Within RPBE//r2SCAN+rVV10, the removal of one surface atom as AuF2(g) on initially clean Au(100) after adsorption of 23.8 F atoms per nm² (1.34 nm² slab cell) (remark: not checked against measurements; a rebuilt layer, which a real surface needn't reach; an upper bound) is found to have a lowest-energy removal cost among the sites examined, any ligands taken off the surface of 1.34 eV.
Ag adatom on a freestanding 1T-phase HfS<sub>2</sub> monolayer was studied in r2SCAN+rVV10 (remark: depends on the cell's size; not checked against measurements), where its binding energy of the free neutral atom to the sheet (positive if bound) equals 1.48 eV.
Within collision-limit rate theory on r2SCAN-D4//ωB97X-D3(BJ), the gas-phase ligand exchange TaH(CH3O)4 + AlH3 → TaH2(CH3O)3 + AlH2(CH3O) (remark: not checked against measurements; no saddle was found, and the real rate may be far lower; the pair may be trapped as a complex) is found to have a common logarithm of an upper bound on the second-order rate coefficient in cm³ molecule⁻¹ s⁻¹ at 100 °C in the infinite-pressure limit of -9.7, a common logarithm of an upper bound on the second-order rate coefficient in cm³ molecule⁻¹ s⁻¹ at 200 °C in the infinite-pressure limit of -9.5, a common logarithm of an upper bound on the second-order rate coefficient in cm³ molecule⁻¹ s⁻¹ at 300 °C in the infinite-pressure limit of -9.4 and a common logarithm of an upper bound on the second-order rate coefficient in cm³ molecule⁻¹ s⁻¹ at 400 °C in the infinite-pressure limit of -9.3.
Within r2SCAN molecular dynamics, one impact of a neutral 25 eV Ar atom on reconstructed a-SiO<sub>2</sub> surface with F (incident along the normal, aimed at a point 0.1 Å from the highest atom, which is F, on a line that passes 0.10 Å from F 0.8 Å above the top and 1.02 Å from Si 0.4 Å below the top, slab at 0 K, depths below the host's highest atom, negative above it) (remark: the slab is thin for this impact; one trajectory, not a mean; a learned potential made the glass) is found to have a projectile depth in the 109.3 fs snapshot of -0.36 angstrom, a projectile depth in the 309.9 fs snapshot of 2.24 angstrom, a projectile depth in the 513.9 fs snapshot of 3.06 angstrom, a projectile depth in the 708.9 fs snapshot of 0.98 angstrom and a projectile depth in the 945.9 fs snapshot of -1.83 angstrom.
Within ωB97M-V/SMD//B3LYP-D4, the aqueous-phase Si-O bond breaking of the silylated oxide or low-k film cluster model Si(CH<sub>2</sub>Cl)(CH<sub>3</sub>)<sub>2</sub>-OSiH<sub>3</sub> by HF and H<sub>3</sub>O⁺ together (1 M pre-complexed etchant, +3 explicit H2O, direct reaction, no adduct formed) (remark: this method missed its lab check) is found to have a Gibbs energy change ΔG for forming the prereaction complex from the separated reactants at 25 °C of 32.4 kJ mol⁻¹, a G<sub>rel</sub> of the TS (Si–F formation + Si–O scission + 3 H transfers, 25 °C, zero at isolated reactants) of 81.6 kJ mol⁻¹ and a Gibbs free energy change from the separated reactants to the product complex at 25 °C of 18.8 kJ mol⁻¹.
An O atom (bonded to 1 In and 2 Ga; 3.56 Å from the defect) at an O vacancy (charge +2; the missing O was bonded to 3 Ga; nearest metals Ga at 2.1 Å, Ga at 2.4 Å, Ga at 3.0 Å, Ga at 3.1 Å and Ga at 3.6 Å) in amorphous indium gallium oxide with an atomic In:Ga ratio of 1:5 was studied in HSE06 on r2SCAN geometries (remark: such values missed their lab check; a learned potential made the glass; includes a lasting rearrangement of the glass; the sign means little, as η is near 1), where its ¹⁷O C_Q equals -4.84 MHz.
Within optB88-vdW on rev-vdW-DF2 geometries, an ordered monolayer of the aminosilane C10H16F9NSi (O-H* + R-SiMe2(NMe2) → O-SiMe2R* + HNMe2, R = 1H,1H,2H,2H-perfluorohexyl) on OH-terminated 4H-SiC(0001), one OH per outermost Si atom (Γ = 2.04 molecules nm⁻², 1/cell) (remark: this kind of calculation missed its lab check; on the hexagonally stacked one of this polytype's two terraces; such changes were mostly too negative; the uncoated slab has two close forms, which differ in work function) is found to have a work function shift ΔΦ on coating (vacuum-level step, excluding band bending) of 0.52 eV.
A Hf atom (bonded to 6 O at 1.97 to 2.19 Å; 2.7 Å from the defect's centre; 1.7 Å into the monoclinic HfO2 from the interface) at interstitial H (charge +1; 0.2 Å into the monoclinic HfO2 from the interface) in a stack of m-HfO<sub>2</sub>(001) on a-SiO<sub>2</sub> was studied in PBEsol ΔSCF on HSE06 geometries (remark: atoms' shifts narrowly missed their lab check; one small model of the interface; the frozen core made Hf's shifts 21% too large in test molecules), where its defect-induced shift in the Hf 4f binding energy of the same atom equals 0.71 eV, its Hf 4f binding-energy shift excluding final-state screening, vs. the same atom with no defect equals 0.72 eV and its final-state relaxation contribution to the Hf 4f BE shift vs. the same atom with no defect equals -0.01 eV.
A Zn atom (bonded to 5 O; 2.64 Å from the defect) at an O vacancy holding one H (charge -1; as H on metal; the missing O was bonded to 1 In, 2 Ga and 1 Zn; nearest metals Ga at 1.8 Å, In at 1.9 Å, Ga at 2.3 Å, Zn at 2.3 Å and Ga at 3.5 Å) in amorphous indium gallium zinc oxide with an atomic ratio of In:Ga:Zn = 3:2:1 was studied in LAK on r2SCAN geometries (remark: such values missed their lab check; a learned potential made the glass; metals trap two of the electrons, and in HSE06 such forms are almost never as stable as charge +1), where its ⁶⁷Zn NQCC (C_Q) equals 13.5 MHz.
Within r2SCAN+rVV10, a Si dangling bond (backed by two Si and one Ge, a model of the Pb1 centre) near the interface of SiO2 on Si0.5Ge0.5(001) strained to Si (1.0 Å into the Si0.5Ge0.5 from interface 1, total charge 0, reaction: Si• + H2O → Si-OH + H) (remark: one path at one site in one model; the released atom ends up bonded, not free; an end point may not be fully relaxed; the products have a lower arrangement; the end differs between HSE06 and r2SCAN; not checked against measurements) is found to have a formation energy of the final state from the neutral dangling bond and gas-phase H<sub>2</sub>O of 0.31 eV.
Within r2SCAN+rVV10, wurtzite Zn0.67Mg0.33O with Li on 8.33% of the cation sites and compensating vacancies on 4.17% of the O sites (stress-free, one quasi-random Zn28Mg16Li4O46 cell, uniform polarization reversal through the layered hexagonal structure) is found to have a volume per cation at the transition state of 22.72 Å3, a transition-state c/a ratio of 1.358 and a calculated band gap (at the transition state) of 1.85 eV.
Si on Zr's site next to interstitial F in monoclinic ZrO2 in P21/c (charge -1, C1 symmetry, local vibrational mode: the highest of 4, shared by the defect's Si and F) was studied in PBEsol at r2SCAN's lattice (remark: its lab check passed, but had no case like this), where its harmonic wavenumber equals 1038 1/cm.
Within harmonic transition-state theory on RPBE//rev-vdW-DF2, the reaction Rh(C2H4)2(acac)* → Rh(CH3C(O)CHC(CH2)O)(C2H4)2* + H* on Rh(111) precovered with 15.9 Si per nm² (1.57 nm² cell, acac: acetylacetonate) (remark: the reactant is unbound in this method, so this means little) is found to have a log10 k<sub>fwd</sub> (s⁻¹) at 200 °C of -7.9, a log10 k<sub>fwd</sub> (s⁻¹) at 300 °C of -4.4 and a log10 k<sub>fwd</sub> (s⁻¹) at 400 °C of -1.9.
Mo(C<sub>2</sub>H<sub>5</sub>)Cl<sub>3</sub> + Zn(C<sub>2</sub>H<sub>5</sub>)<sub>2</sub> → Mo(C<sub>2</sub>H<sub>5</sub>)<sub>2</sub>Cl<sub>2</sub> + Zn(C<sub>2</sub>H<sub>5</sub>)Cl (gas-phase ligand exchange) was studied in ωB97M-V//ωB97X-D3(BJ), where its Eckart transmission coefficient for the highest-energy transition state at 100 °C equals 1, its Eckart transmission coefficient for the highest-energy transition state at 200 °C equals 1, its Eckart transmission coefficient for the highest-energy transition state at 300 °C equals 1 and its Eckart transmission coefficient for the highest-energy transition state at 400 °C equals 1.
Within r2SCAN+rVV10, a 4-atom Pd cluster on monolayer MoSe2 (lowest form found, unreacted with the surface) (remark: this method missed its lab check; this method wrongly makes the bulk metal magnetic) is found to have a ΔE per atom relative to bulk metal of 1.71 eV.
A C atom (bonded to 3 F and C; C-F 1.32 to 1.37 Å, C-C 1.54 Å) of intact adsorbed hexafluoroacetylacetone (enol) on clean MgO(100) surface (θ = 0.71 nm⁻²) was studied in r2SCAN ΔSCF on r2SCAN+rVV10 geometries (remark: its lab check passed, but had no case like this; at best metastable, as a reacted form is lower; a bond of the surface opens; less sure, as electrons probably drifted into a level that the hole pulls down), where its C 1s binding energy (referenced to the vacuum level of the adsorbate-free surface, calibrated to one measured line) equals 296.83 eV.
An O atom (bonded to 2 Si at 1.60 Å with an angle of 156°; 3.2 Å from the defect's centre; 4.6 Å into the amorphous SiO2 from the other interface) at an O dangling bond (backed by one Si) with Cl in place of the O (charge 0; 5.5 Å into the amorphous SiO2 from the interface) in a stack of structural model 3 of SiO<sub>2</sub> on (001)-oriented Si was studied in r2SCAN ΔSCF on HSE06 geometries (remark: atoms' shifts narrowly missed their lab check; one small model of the interface), where its defect-induced shift in the O 1s binding energy of the same atom equals -0.38 eV.
gaseous Cr(acac) (name: (acetylacetonato)chromium) was studied in CCSD(T)//ωB97X-D3(BJ) (remark: not checked against measurements), where its vertical ionization energy equals 6.07 eV, its IP_ad equals 5.46 eV, its EA_v equals 0.37 eV, its electron affinity E(optimized neutral) − E(optimized anion) equals 0.56 eV and its vertical detachment energy of the anion equals 0.82 eV.
A random distribution of Pt on the Ru sublattice of Ru-Al compound RuAl in Pm-3m, no. 221 (2.8 defects per 100 lattice sites, i.e. 6% of the Ru sublattice) was studied in GGA-PBEsol, where its density equals 8.37 g cm⁻³ and its volume dilatation referred to a perfect lattice of as many sites (uncertain by no less than 0.5 percentage points) equals 0.3 %.
gaseous Mn(OH)(acac) (name: (acetylacetonato)(hydroxo)manganese) was studied in binary-encounter-Bethe (BEB) theory on G0W0 levels//ωB97X-D3(BJ) (remark: not checked against measurements), where its maximum total electron-impact ionization cross section equals 21.3 Å² and its energy of the electron-impact ionisation cross-section maximum equals 86 eV.
The reaction Si-CH3 + H2S → Si-SH + CH4 of one molecule with one Si-CH3 bond in Si<sub>27</sub>C<sub>18</sub>O<sub>45</sub>H<sub>54</sub> model of porous organosilicate glass (SiCOH) with two methyls for every three silicon atoms (one bond selected for low E<sub>product</sub>, r = 1.84 Å, θ(Si–C–X) = 109°/111°/113°, nearest neighbors of attacked Si: 3 O and 1 C, of leaving C: 3 H and 1 Si) was studied in rev-vdW-DF2 on r2SCAN+rVV10 geometries (remark: barely checked against measurements; the glass is a bond-switching model; probably about 0.2 eV too low, to judge by coupled cluster on molecules), where its TS energy (relative to the isolated molecule and bare glass) equals 2.53 eV and its energy barrier relative to the most stable pre-reaction complex at the bond equals 2.84 eV.
Cl trapped at a vacancy of P in MoP in P-6m2 (Cl next to 6 Mo and 2 P, including the vacancy's formation, Cl taken from Cl2 gas, removed P referred to the pure element) was studied in PBEsol on rescaled r2SCAN geometries (remark: not checked against measurements), where its heat of solution without zero-point correction equals 3.06 eV and its solution energy including r2SCAN zero-point energy equals 3.09 eV.
Within r²SCAN, In diffusing by the vacancy mechanism in zirconium silicide (ZrSi<sub>2</sub>) in Cmcm, no. 63 (on Si's site, paired with a Si vacancy, axes c < a < b) (remark: not checked against measurements) is found to have a solute–vacancy binding enthalpy at 0 K (positive when the pair is bound) of -0.07 eV.
Ta migration by the interstitial mechanism in V2N in P-31m was studied in RPBE on r2SCAN geometries (remark: not checked against measurements), where its energy cost of the true interstitial over the most stable form, where it replaces a host atom on its site equals 1.08 eV.